Simulation summary

Zr on Hf's site next to interstitial O in HfO2 (Pca21) (charge -1, spin 1/2, about C1 symmetry, nucleus: O with 1 O at 2.00 Å, 2 Hf at 2.06 to 2.07 Å and 1 Zr at 2.32 Å, part of the defect, 2.0 Å from the atom with the most spin) was studied in HSE06 (remark: this charge is never the stable one; the electron may be partly the host's own), where its Np↑ − Np↓ in the atom's PAW sphere equals 0.316 electrons. Within HSE06, a Sb atom occupying a N lattice site in wurtzite AlN (charge -1, spin 1/2, about Cs symmetry, nucleus: N with 4 Al at 1.84 to 1.90 Å, 3.22 Å from the atom with the most spin) is found to have a Np↑ − Np↓ in the atom's PAW sphere of 0.025 electrons. Within HSE06, La on Zr's site next to N on O's site in monoclinic ZrO2 (P21/c) (charge +3, spin 1/2, on the O site with 3 Zr at a mean 2.09 Å, about C1 symmetry, nucleus: N with 2 O at 1.34 to 1.36 Å, 2 Zr at 2.54 to 2.58 Å and 1 La at 3.00 Å, part of the defect and with the most spin) is found to have a Np↑ − Np↓ in the atom's PAW sphere of 0.482 electrons. Within HSE06, a defect pair of a Ga atom occupying a Hf lattice site and a Ga atom occupying a Hf lattice site in ordered Hf0.5Zr0.5O2 (Pc) (polar orthorhombic phase, Hf and Zr in alternate (001) planes, charge -1, spin 1/2, about C1 symmetry, nucleus: O with 1 Hf at 2.04 Å, 1 Ga at 2.16 Å, 1 Zr at 2.16 Å and 1 O at 2.27 Å, 2.27 Å from the atom with the most spin) (remark: this charge is never the stable one) is found to have a Np↑ − Np↓ in the atom's PAW sphere of 0.224 electrons. Within HSE06, a defect pair of a Si-on-Hf antisite defect and an interstitial H atom in zircon-type HfSiO4 (charge +2, spin 1/2, about C1 symmetry, nucleus: O with 1 Si at 1.64 Å and 2 Hf at 2.16 to 2.23 Å, 2.5 Å from the atom with the most spin) is found to have a Np↑ − Np↓ in the atom's PAW sphere of 0.107 electrons. C on Al's site next to C on O's site in α-Al2O3 (R-3c) (charge 0, spin 1/2, about C1 symmetry, nucleus: O with 1 C at 1.36 Å and 3 Al at 1.93 to 2.23 Å, 2.36 Å from the atom with the most spin) was studied in HSE06, where its Np↑ − Np↓ in the atom's PAW sphere equals 0.017 electrons. A Pt atom occupying a Ga lattice site in wurtzite GaN (charge +2, spin 1/2, about Cs symmetry, nucleus: N with 4 Ga at 1.92 to 1.96 Å, 4.91 Å from the atom with the most spin, mean of 2 alike) was studied in HSE06, where its Np↑ − Np↓ in the atom's PAW sphere equals 0.018 electrons. Within HSE06, a defect pair of a Fe atom occupying a Ga lattice site and a N atom occupying an O lattice site in monoclinic Ga2O3 (charge +1, spin 5/2, on the Ga site with 6 O at a mean 2.00 Å and the O site with 3 Ga at a mean 1.87 Å, about Cs symmetry, nucleus: O with 3 Ga at 1.82 to 2.06 Å and 1 Fe at 2.13 Å, 2.13 Å from the atom with the most spin, mean of 2 alike) is found to have a Np↑ − Np↓ in the atom's PAW sphere of 0.054 electrons.